Computed values

crystal, space group, system, theory, result
Zr2MoAg, P4/mmm, -, HSE06, density of states within about 0.2 eV of the Fermi level 0.578 states/eV per atom; mean Fermi velocity 5.468 10⁵ m/s
rock-salt LaP, Fm-3m, -, AM05, density of states within about 0.2 eV of the Fermi level 0.126 states/eV per atom
ZrAu4, I4/m, "+2% biaxial strain parallel to (001), zero out-of-plane strain", MS-B86bl, density of states within about 0.2 eV of the Fermi level 0.348 states/eV per atom
ordered Sn2.5Si0.5C2, Cm, -, OFR2, density of states within about 0.2 eV of the Fermi level 0.327 states/eV per atom